1. a bilayer of GaSe-type Ga2SSe (Se-Ga-Ga-S from the bottom) on GaSe-type Ga2SSe (S-Ga-Ga-Se from the bottom) in AbbA BccB stacking, sites lettered from the bottom, anions in capitals: optB86b-vdW (remark: not checked against measurements) valence band edge referenced to the upper vacuum level -6.007 eV, CBM vs. vacuum (top surface) -4.302 eV
2. inward H diffusion at Pd(111), adsorbed hydrogen at 15.1 atoms per nm² (9 per cell), only the most loosely bound atom leaving the adlayer, from its most favorable surface site to its most favorable site at most 2.15 Å below the surface: rev-vdW-DF2 (remark: not checked against measurements) effective barrier for the overall process, ZPE not included 0.49 eV, change in the energy barrier on including zero-point energy 0.01 eV, preexponential factor A at 300 °C 9.1e+12 s⁻¹
3. amorphous In-Ga-Zn oxide (In:Ga:Zn = 3:1:2), O atom (neighbours Ga at 1.93 Å (which has 4 O), In at 2.23 Å (5 O), In at 2.24 Å (6 O), In at 2.31 Å (5 O)), defect-free, quenched sample 5, 1 eV broadening, energy scale calibrated to ZnO's measured peak: LAK with a full core hole on r2SCAN geometries (remark: such values missed their lab check; a learned potential made the glass) E$_{onset}$ (O K-edge, σ = 0.25 Mb) 532.03 eV, normalized first moment of the O K-edge XAS spectrum over 528–548 eV 538.16 eV, oxygen K-edge absorption peak energy (1st of 2 peaks) 533.5 eV, energy of the 2nd of 2 peaks in the O K-edge XANES 539.1 eV
4. Si(CH$_2$NH$_2$)(OH)$_2$-OSiH$_3$ + F⁻ Si-O bond-cleavage step in water, on a cluster model of a low-κ film or silane monolayer, microsolvated by 3 extra waters, 1 mol/L etchant, associative route: r2SCAN-D4/SMD//B3LYP-D4 (remark: this method missed its lab check; the change with temperature is unreliable) per-bond log10 TST rate (rate in s⁻¹) for 1 M etchant at T = 80 °C 4.3
5. α-cristobalite SiO2(101) with 4.9 single silanols per nm², band of the bend of OH bonded to Si (mixed with the motion of the slab's own bonds; Si-O stretch of OH bonded to Si; the lower in wavenumber of 2 such; 2 modes per cell) at the reacting site before the step O-HfCl3* + HCOOH → O-HfCl2(O2CH)* + HCl (earlier: HfCl4 binds at O-H and loses Cl as HCl), 1.6 nm² cell: DFT (PBEsol) (remark: such values missed their lab check in r2SCAN+rVV10; less sure, as it couples to atoms that were held) intensity-weighted ⟨ν̃_harm⟩ 847 cm^-1
6. SiH$_3$CH$_3$* on Si-terminated IrSi(011) (b < a < c) at a preadsorbed F coverage of 5.1 nm⁻², slab area 1.57 × 10⁻¹⁴ cm² per cell: rev-vdW-DF2 (remark: this method missed its lab check on clean surfaces; it may split as it lands) adsorption energy E$_{ads}$ (negative = bound) -0.74 eV
7. trigonal Al$_3$Ni$_2$ (P-3m1), sodium diffusing by the vacancy mechanism, replacing aluminum, with an aluminum-site vacancy as its partner: optB86b-vdW on r2SCAN geometries (remark: the same calculation in r2SCAN missed its lab check; an upper bound) diffusion activation energy at constant vacancy concentration 0.59 eV
8. m-O$_2$Zr, complex formed by yttrium on the zirconium site and carbon on the oxygen site, charge +2, spin 1/2, on the O site with 3 Zr at a mean 2.09 Å, about C1 symmetry, nucleus: Zr with 6 O at 2.07 to 2.24 Å and 1 C at 2.31 Å, 2.31 Å from the atom with the most spin: r2SCAN on HSE06 geometries (remark: the isotropic part lacks core polarization; in a test radical the isotropic part was over 25% off the all-electron value) ⁹¹Zr anisotropic hyperfine coupling constant b (A∥ = a + 2b) -11.9 MHz
9. a-InGaZnO (In:Ga:Zn = 2:1:2), In atom (bonded to 5 O; 2.58 Å from the defect) at an O vacancy (charge +2; the missing O was bonded to 1 In, 1 Ga and 2 Zn; nearest metals Ga at 2.1 Å, Zn at 2.4 Å, In at 2.6 Å, Zn at 2.8 Å and In at 3.1 Å): LAK on r2SCAN geometries (remark: such values missed their lab check, which had only other elements; a learned potential made the glass; includes a lasting rearrangement of the glass) ¹¹⁵In NMR quadrupolar coupling parameter C_Q 181 MHz
10. the transition state of the gas-phase protolysis In(CH3)2(OH) + H2O → In(CH3)(OH)2 + CH4, singlet path: ωB97X-D3(BJ) imaginary frequency magnitude 1428 cm^-1, sum of Hirshfeld charges on the atoms of the first reactant 0.09 e
11. rearranged form of fluorinated α-Al2O3(1-102), with terminal F and bridging F, after replacing 0.8 O per nm² by 2 F each, reaction O(surface) + 2 HF(g) → 2 F(surface) + H2O(g), periodic surface cell, 1.22 nm² in area: RPA@PBEsol//r2SCAN+rVV10 (remark: not checked against measurements; a rebuilt layer, which a real surface needn't reach) mean ΔE$_{rxn}$ from zero up to this coverage -1.43 eV
12. a-InGaZnO (In:Ga:Zn = 2:3:1), Zn atom (bonded to 4 O at 1.94 to 2.10 Å), quenched sample no. 4, free of defects: r2SCAN meta-GGA (remark: such values missed their lab check; a learned potential made the glass) electric quadrupole interaction constant C_Q(⁶⁷Zn) 21.3 MHz, EFG tensor asymmetry 0.39
13. wurtzite-type Al$_{0.67}$Sc$_{0.33}$N with magnesium substituted on 8.33% and silicon on 8.33% of the cation sites, cell relaxed to zero stress, single Al$_{24}$Sc$_{16}$Si$_4$Mg$_4$N$_{48}$ SQS, all units switched together via the layered hexagonal phase: r2SCAN+rVV10 (remark: this method missed its lab check; real films switch at far lower fields) intrinsic coercive field from max. dE/dP along the path, forward switching 11.4 MV/cm, intrinsic coercive field from max. dE/dP along the path, backward switching 12.5 MV/cm
14. initially clean Ge(100)-p(2×2) with buckled dimers after adsorption of 1.6 S atoms per nm², periodic surface cell, 1.28 nm² in area: HSE06//r2SCAN+rVV10 (remark: a rebuilt layer, which a real surface needn't reach; r2SCAN+rVV10 missed its lab check on level shifts) E$_{VBM}$ − E$_{vac}$ for the upper half of the slab -5.27 eV, conduction band edge of the slab's upper half on the absolute (vacuum) scale -4.29 eV
15. aqueous conversion of [Co(C6H5N3)2(H2O)4]²⁺ (octahedral, quartet, ligand bound by 2 ring N, protonated at ring N ×2) to [Co(C6H5N3)2(H2O)3]²⁺ (trigonal bipyramidal, quartet, ligand bound by 2 ring N, protonated at ring N ×2), balanced by liquid water; ligand, in any protonation state: benzotriazole: ωB97M-V/SMD//B3LYP-D4 with no outer waters (remark: not checked against measurements) standard ΔG at 25 °C 25.5 kJ mol⁻¹
16. hydroxylated (-111) face of monoclinic-phase HfO$_2$ with singly coordinated OH at 2.3 nm⁻² and bridging OH at 2.3 nm⁻², band of the C-H stretch of CH3 bonded to C (mixed with the C-H stretch of CH2 bonded to C and Ga; one mode per cell) at the reacting site after the step O-H* + GaEt3 → O-GaEt2* + C2H6, computational cell 1.3 nm² in area: rev-vdW-DF2 (remark: not checked against measurements; the product may have lower forms) infrared band strength per cell for out-of-plane polarisation 31 km/mol
17. gas-phase reaction W(CO)5(PH3) → W(CO)5 + PH3: a collision-limit estimate on PBE0-D3(BJ) (remark: not checked against measurements) log₁₀ of the upper-bound high-pressure-limit rate coefficient in s⁻¹ at 200 °C -1.1, log₁₀ of the upper-bound high-pressure-limit rate coefficient in s⁻¹ at 300 °C 2.2, log₁₀ of the upper-bound high-pressure-limit rate coefficient in s⁻¹ at 400 °C 4.5
18. wurtzite-type AlN with boron substituted on 16.7% and gadolinium on 16.7% of the cation sites, cell and ions relaxed to zero stress, single Al$_{32}$B$_8$Gd$_8$N$_{48}$ SQS cell: HSE06 on r2SCAN+rVV10 geometries (remark: this method missed its lab check; 4f levels left out) computed E$_g$ (counting any defect levels) 3.38 eV
19. Ru(0001), with a full layer of H in fcc hollows, C atom (in a molecule with no bond to the surface; bonded to 3 H and N; one of 6 alike) of intact adsorbed HfCp(NMe2)3, coverage 0.99 per nm²: RPBE ΔSCF on r2SCAN+rVV10 geometries (remark: its lab check passed, but had no case like this; at best metastable, as a reacted form is lower) C 1s BE (vs. E$_F$, one-point calibration to experiment) 284.87 eV
20. short-circuited Ti(0001)/Pca2_1-Hf$_{0.5}$Zr$_{0.5}$O$_2$(001)/Ti(0001) heterostructure, 8 cation planes thick, ordered alloy, hcp Ti strained to fit the film, abrupt single-domain model, polarization counted from cubic fluorite, polarized from bottom to top, with one O moved from the film's outermost layer into the electrode at the top interface, one per 79 Å², neutral cell: PBEsol with a finer k-mesh on r2SCAN+rVV10 geometries (remark: the same calculation in r2SCAN+rVV10 missed its lab check; the film became distorted at an interface) energy change on moving that oxygen atom into the electrode -0.76 eV
21. gas-phase addition Nb((CH$_3$)$_3$CN)(N(CH$_3$)$_2$)3 + SiH$_2$Cl$_2$ → Nb(SiH$_2$ClNC(CH$_3$)$_3$)(N(CH$_3$)$_2$)3Cl: PBE0-D3(BJ)//ωB97X-D3(BJ) (remark: not checked against measurements; a far lower saddle may exist) enthalpic barrier at 298 K from infinitely separated reactants along the singlet reaction path -13.7 kJ mol⁻¹
22. clean, distorted cubic TaN(100) surface, C atom (in CH3O; bonded to 3 H and O) of reacted SiMe3(OMe) (split into C3H9Si (on N) and CH3O (on Ta)), adsorption density 0.65 nm⁻²: RPBE ΔSCF on r2SCAN+rVV10 geometries (remark: its lab check passed, but had no case like this; the thin slab distorts; the surface is metastable, as it has a lower form; the slab is probably too thin, so it may be 0.4 eV off; other products may be lower) C 1s BE (vs. E$_F$, one-point calibration to experiment) 286.66 eV
23. pre-reaction complex of the gas-phase ligand exchange TaF$_5$ + Ga(CH$_3$)$_3$ → Ta(CH$_3$)F$_4$ + Ga(CH$_3$)$_2$F, multiplicity = 1: ωB97X-D3(BJ) Ga–F separation for the bond created by the reaction 4.72 Å, gallium-fluorine bond order from Mayer analysis for the bond that the reaction forms 0.00
24. amorphous InGaZnO$_4$ cooled from the melt at 3 K/ps, Zn atom (bonded to 5 O; 3.91 Å from the defect) at an O vacancy holding one H (charge -1; as H on metal; the missing O was bonded to 2 Ga and 2 Zn; nearest metals Ga at 1.6 Å, Zn at 1.7 Å, Zn at 2.0 Å, Ga at 2.5 Å and Zn at 3.4 Å): r2SCAN meta-GGA (remark: not checked against measurements; a learned potential made the glass; it may ionize in a larger cell; metals trap two of the electrons, and in HSE06 such forms are almost never as stable as charge +1; without the cell's charged background, about 0.2 eV higher per unit of positive charge; with the core hole its sign may differ) initial-state ΔBE(Zn 1s) vs. the Zn mean in the defect-free film -0.41 eV, initial-state Zn 1s core-level shift (CLS) from the same atom's binding energy in the pristine structure -0.14 eV